DFT results

## Hf3TiO2N4 [#73], gap: HSE06, wavelength: 2000, pitch: 900, height: 1000
Meep, on r²SCAN with the gap of HSE06 results
efficiency of one zone of a flat lens at a wavelength of 2000 nm: 68 %